DFT results

Task: estimate the r2SCAN+rVV10 result for acetic acid adsorbed on AlN(0001), with three F for every four top Al atoms (coverage 1.00 per nm², intact) (remark: the slab has an unscreened polarization field; a bond of the surface opens).
Answer: Bader charge on the adsorbate (net, positive for electron loss) -0.03 e and VL shift upon adsorption -0.29 eV